r²SCAN+rVV10 gives Ti(OiPr)4 adsorbed on fluorinated β-Ga2O3(010), with 2.9 terminal F and 8.7 bridging F per nm² (not dissociated, surface concentration 0.49E14 cm-2) (remark: the surface is metastable, as it has a lower form) a shortest Ti(adsorbate)-F(surface) bond length of 2.00 angstrom, a shortest O(adsorbate)-Ga(surface) bond length of 1.92 angstrom, a maximum change in Ti–O bond length upon adsorption of 0.195 angstrom, a maximum change in C–O bond length upon adsorption of 0.077 angstrom and a largest Δd(C-C) on adsorption of -0.011 angstrom.